{"compound": "YRuIn2", "space_group": "Cmcm", "method": "r2SCAN meta-GGA", "interband ε2 (0.5 eV)": 53, "interband ε2 (0.75 eV)": 40, "interband ε2 (1 eV)": 25, "interband ε2 (1.25 eV)": 20, "interband ε2 (1.5 eV)": 17, "interband ε2 (2 eV)": 19}